First-principles data

Within r²SCAN, V6PdSb in Pm-3 is found to have a DOS near E$_F$ (about ±0.4 eV) of 1.044 states/eV per atom, a spin polarization around the Fermi energy of -1.01 % and a largest local magnetic moment (spin contribution) of 0.443 μB.
Within r²SCAN, $\mathrm{Al_{Sn}}$ in La$_6$Sn$_2$NO in Fm-3m (1 of 8 replaced) is found to have a DOS near E$_F$ (about ±0.4 eV) of 0.705 states/eV per atom.
InGa$_2$S$_2$Se in Cm was studied in PET-OMat-S+D3(BJ) (machine-learned potential), where its V/N equals 24.6 Å3/atom.
$\mathrm{P_{C}}$ in LaCO in C2/m (1 of 8 replaced) was studied in DD-RSH-CAM, where its calculated largest E$_g$ near the Fermi energy equals 1.945 eV, its calculated energy gap between occupied and unoccupied states equals 1.797 eV, its total spin moment per cell equals 1 μB and its largest local magnetic moment (spin contribution) equals 0.237 μB.